CsKAgInCl6 (space group P4/nmm, tetragonal) by GGA-PBEsol => ρ_calc 3.580 g/cm^3, nearest-neighbor distance averaged over all atoms 2.703 Å, a-axis length 7.306 Å, c 10.55 Å
TbNiSb (space group F-43m, cubic) by GGA-PBEsol => maximum site-projected spin moment 5.922 Bohr magnetons
Cd3Zn3S5Se (space group P3m1, trigonal), ε_[11-20] = +3%, uniaxial by GGA-PBEsol => ⟨ε⊥⟩ -1.007 %
Cu (space group Fm-3m) by PW91 => N(EF) 0.294 states/eV per atom, mean Fermi speed 11.27 10⁵ m/s